Simulation summary

CaRhGa₃ (space group I4mm), Ga_Rh⁰, 25-atom cell, from the pure elements by LDA (remark: doubtful: it includes the strain energy of another functional's geometry) → formation energy 0.6 eV
CaInGe (space group P6₃/mmc), Ca_In⁰, 36-atom cell, from the pure elements by LDA (remark: doubtful: it includes the strain energy of another functional's geometry) → formation energy 0.2 eV